Calculated properties

Compound & Case & Functional & Remark & Result \\
\hline
freestanding (100)-oriented antipolar Pbca Hf$_{0.5}$Zr$_{0.5}$O$_2$ thin film with a thickness of 3 cation layers & pristine surface, alternating planes of hafnium and zirconium, indexed using lattice parameters 10.0, 5.2 and 5.1 Å & r2SCAN+rVV10 & not checked against measurements; it may have no barrier to the lower form; only metastable; the k-mesh can miss a band edge & electron affinity (from the bulk band edge, face with the higher vacuum level) 3.46 eV; electron affinity (from the bulk band edge, face with the lower vacuum level) 3.25 eV \\
free-standing HfO$_2$ slab (parent phase: tetragonal P42/nmc, orientation: (112), cation layers: 8) & indices defined for lattice constants 3.6, 3.6, 5.2 Å, nothing adsorbed & HSE06 on r2SCAN+rVV10 geometries & not checked against measurements; it may have no barrier to the lower form; only metastable; the k-mesh can miss a band edge & electron affinity (from the bulk band edge, face with the higher vacuum level) 0.67 eV; electron affinity (from the bulk band edge, face with the lower vacuum level) 0.65 eV \\
a free-standing (101) film of 5 cation layers cut from monoclinic (P21/c) ZrO2 & bare & one-shot HSE06 on r2SCAN+rVV10 orbitals and geometries & not checked against measurements; the k-mesh can miss a band edge & electron affinity (from the bulk band edge, mean of both faces) 1.88 eV \\